DFT results

Task: estimate the DFT-PBEsol result for a (101)-oriented film of MgTi2Ir2 (thickness ≈ 11 Å, indices referred to the ordered cell, Ru substituted for the outermost Ir).
Answer: electronic density of states near the Fermi level (within about 0.2 eV) 0.714 states/eV per atom

Q: What does DFT-HSE06 give for the SrCaSi4 (11-20) surface in P-3m1, trigonal (3.9-Å-thick slab)?
A: The calculated band-gap energy is 0.37 eV.